Calculated properties

DFT-r2SCAN gives MgLaNi4 (F-43m) an energy of formation of -0.24 eV/atom.
DFT-PBEsol predicts that Nb3WB4 (Cm) has an energy of formation of -0.77 eV/atom.
DFT-r2SCAN predicts that ZnAlGaO4 (Imma) has an energy of formation of -2.45 eV/atom.
DFT-HSE06 gives tetragonal TiNbC (I4₁md) an energy of formation of -0.68 eV/atom.
DFT-PBEsol predicts that SrLaAsS (R3m) has an energy of formation of -1.79 eV/atom.
BEEF-vdW predicts that orthorhombic PbSeS (Ima2) has an energy of formation of -0.36 eV/atom.
optPBE-vdW gives hexagonal AlYZn₄ (P6/mmm) an energy of formation of -0.28 eV/atom.
PET-OMat-S (machine-learned potential) gives monoclinic LuBrI₂ (P2₁/m) (remark: doubtful: it relaxed to a cell whose proportions differ from the given one's by over 8%) an energy of formation of -1.62 eV/atom.
DFT-r2SCAN predicts that Ga2Al2PSbAs2 (Fmm2) has an energy of formation of -0.47 eV/atom.
DFT-HSE06 gives tetragonal LaZn₃Ga (I4mm) an energy of formation of -0.48 eV/atom.
RPA@r2SCAN predicts that rhombohedral ordered ZnAl₁.₅In₀.₅O₄ (R3̄m) has an energy of formation of -2.65 eV/atom.
DFT (LDA) predicts that Pb2CdSn2S5 (R-3m) has an energy of formation of -0.55 eV/atom.